With r2SCAN, we obtain for a Zn atom (bonded to 4 O; 2.63 Å from the defect) at interstitial H (charge +1; as a hydroxyl; nearest metals Zn at 2.5 Å, Zn at 2.6 Å, Zn at 2.6 Å, Zn at 2.7 Å and Zn at 2.9 Å) in In-Zn-O in the amorphous phase (In:Zn at. ratio 1:2) (remark: not checked against measurements; a learned potential made the glass; without the cell's charged background, about 0.2 eV higher per unit of positive charge; with the core hole its sign may differ) an initial-state Zn 1s binding-energy shift (relative to its element's mean in the defect-free film) of 0.19 eV and an initial-state Zn 1s binding-energy shift (relative to the same atom without the defect) of 0.17 eV. With r2SCAN, we obtain for a Zn atom (bonded to 4 O; 2.73 Å from the defect) at interstitial H (charge -1; as a hydroxyl; nearest metals In at 2.4 Å, In at 2.6 Å, Zn at 2.7 Å, Zn at 2.7 Å and In at 2.8 Å) in In-Zn-O in the amorphous phase (In:Zn at. ratio 2:1) (remark: not checked against measurements; a learned potential made the glass; it may ionize in a larger cell; metals trap two of the electrons, and in HSE06 such forms are almost never as stable as charge +1; without the cell's charged background, about 0.2 eV higher per unit of positive charge; with the core hole its sign may differ) an initial-state Zn 1s binding-energy shift (relative to its element's mean in the defect-free film) of -0.40 eV and an initial-state Zn 1s binding-energy shift (relative to the same atom without the defect) of -0.25 eV. Calculations on a Zn atom (bonded to 3 O; to 5 O without the defect; 2.79 Å from the defect) at an O vacancy holding two H (charge +2; as one H on metal and a hydroxyl; the missing O was bonded to 2 Ga and 1 Zn; nearest metals Ga at 1.8 Å, Zn at 2.2 Å, Ga at 2.9 Å, Zn at 3.1 Å and Ga at 3.2 Å) in Ga-Zn-O in the amorphous phase (Ga:Zn at. ratio 1:1) with r2SCAN (remark: not checked against measurements; a learned potential made the glass; without the cell's charged background, about 0.2 eV higher per unit of positive charge; with the core hole its sign may differ) yield an initial-state Zn 1s binding-energy shift (relative to its element's mean in the defect-free film) of 1.15 eV and an initial-state Zn 1s binding-energy shift (relative to the same atom without the defect) of 1.04 eV. With r2SCAN, we obtain for a Zn atom (bonded to 5 O; to 4 O without the defect; 2.56 Å from the defect) at interstitial H (charge -1; as a hydroxyl; nearest metals Zn at 2.6 Å, Zn at 2.6 Å, In at 2.6 Å, In at 2.6 Å and Ga at 2.7 Å) in non-crystalline In–Ga–Zn oxide with [In]:[Ga]:[Zn] = 5:1:3 (remark: not checked against measurements; a learned potential made the glass; metals trap two of the electrons, and in HSE06 such forms are almost never as stable as charge +1; includes a lasting rearrangement of the glass; without the cell's charged background, about 0.2 eV higher per unit of positive charge; with the core hole its sign may differ) an initial-state Zn 1s binding-energy shift (relative to its element's mean in the defect-free film) of -0.02 eV and an initial-state Zn 1s binding-energy shift (relative to the same atom without the defect) of -0.29 eV. With r2SCAN, we obtain for a Zn atom (bonded to 4 O; 2.55 Å from the defect) at interstitial H (charge +1; as a hydroxyl; nearest metals Zn at 2.4 Å, Zn at 2.5 Å, Zn at 2.5 Å, Zn at 2.6 Å and Zn at 2.6 Å) in amorphous In-Zn oxide (In:Zn = 1:5) (remark: not checked against measurements; a learned potential made the glass; includes a lasting rearrangement of the glass; without the cell's charged background, about 0.2 eV higher per unit of positive charge; with the core hole its sign may differ) an initial-state Zn 1s binding-energy shift (relative to its element's mean in the defect-free film) of 0.01 eV and an initial-state Zn 1s binding-energy shift (relative to the same atom without the defect) of 0.14 eV. Calculations on a Zn atom (bonded to 4 O; 3.94 Å from the defect) at an O vacancy with one H 3.1 Å away (charge -1; as H on metal; the missing O was bonded to 1 In, 2 Ga and 1 Zn; the metals nearest to the vacant site are Zn at 1.6 Å, In at 2.0 Å, Ga at 2.3 Å, In at 3.2 Å and Ga at 3.4 Å) in amorphous InGaZnO4 of low density (5.24 g/cm³) with r2SCAN (remark: not checked against measurements; a learned potential made the glass; it may ionize in a larger cell; metals trap two of the electrons, and in HSE06 such forms are almost never as stable as charge +1; without the cell's charged background, about 0.2 eV higher per unit of positive charge; with the core hole its sign may differ) yield an initial-state Zn 1s binding-energy shift (relative to its element's mean in the defect-free film) of 0.02 eV and an initial-state Zn 1s binding-energy shift (relative to the same atom without the defect) of 0.19 eV. With r2SCAN, we obtain for a Zn atom (bonded to 4 O; 2.29 Å from the defect) at an O vacancy with one H 4.2 Å away (charge -1; as H on metal; the missing O was bonded to 1 Ga and 3 Zn; the metals nearest to the vacant site are Zn at 1.4 Å, Zn at 1.4 Å, Zn at 1.6 Å, Zn at 3.4 Å and Zn at 3.4 Å) in amorphous In-Ga-Zn oxide (In:Ga:Zn = 1:3:6) (remark: not checked against measurements; a learned potential made the glass; metals trap two of the electrons, and in HSE06 such forms are almost never as stable as charge +1; without the cell's charged background, about 0.2 eV higher per unit of positive charge; with the core hole its sign may differ) an initial-state Zn 1s binding-energy shift (relative to its element's mean in the defect-free film) of -0.32 eV and an initial-state Zn 1s binding-energy shift (relative to the same atom without the defect) of -0.46 eV. With r2SCAN, we obtain for a Zn atom (neighbours O at 1.88 and 1.98 Å; H at 1.53 Å; nearest metal Zn at 3.15 Å; 1.53 Å from the defect) at an O vacancy with one H 2.4 Å away (charge -1; as H on metal; the missing O was bonded to 1 Ga and 3 Zn; the metals nearest to the vacant site are Zn at 1.6 Å, Ga at 1.8 Å, Zn at 2.0 Å, Zn at 2.5 Å and Zn at 3.5 Å) in Ga-Zn-O in the amorphous phase (Ga:Zn at. ratio 1:2) (remark: not checked against measurements; a learned potential made the glass; metals trap two of the electrons, and in HSE06 such forms are almost never as stable as charge +1; without the cell's charged background, about 0.2 eV higher per unit of positive charge; with the core hole its sign may differ) an initial-state Zn 1s binding-energy shift (relative to its element's mean in the defect-free film) of 0.46 eV and an initial-state Zn 1s binding-energy shift (relative to the same atom without the defect) of 0.22 eV.